At the PET-MAD-S 1.6 (machine-learned potential) level, lutetium silver niobium oxide (LuAgNb4O12) in P-1, triclinic (remark: without LO-TO splitting) shows an ω_max(Γ) of 954 cm^-1.
According to CHGNet 0.3.0 (machine-learned potential), CdHgSeTe in R3m, rhombohedral (at p = 2 GPa) (remark: doubtful: it relaxed to a cell whose proportions differ from the given one's by over 8%; without LO-TO splitting) has an ω_max(Γ) of 140 cm^-1.
At the rev-vdW-DF2 level, Hf2SSe2Te in P3m1, trigonal (remark: without LO-TO splitting) shows an ω_max(Γ) of 291 cm^-1.
At the PET-MAD-S 1.6 (machine-learned potential) level, Pt4S4SeTe3 in R3m, rhombohedral (remark: without LO-TO splitting) shows an ω_max(Γ) of 315 cm^-1.